Computed values

[DD-r2SCAN] β-Si3N4 (#176), N-site vacancy adjacent to a Si-on-N antisite (V_N–Si_N), first N site 3-coordinate by Si, mean 1.73 Å, second N site 3-coordinate by Si, mean 1.74 Å, spin-only moments 1 μB (charge +3) and 0 μB (charge +2) (remark: the pair isn't bound at some charges; such values missed their lab check): Franck–Condon shift d_FC in charge state +3, from the geometry of charge state +2 = 0.69 eV, Huang–Rhys factor on the q = +3 potential energy surface, starting from the q = +2 structure = 12, ħω_eff, charge state q = +3, along the +3/+2 configuration coordinate = 48 meV, Franck–Condon shift d_FC in charge state +2, from the geometry of charge state +3 = 0.75 eV, Huang–Rhys factor on the q = +2 potential energy surface, starting from the q = +3 structure = 12, ħω_eff, charge state q = +2, along the +3/+2 configuration coordinate = 52 meV